Simulation summary

* LiSb3O8 [P21/c, monoclinic], (101) slab: r2SCAN surface energy 1.49 J/m²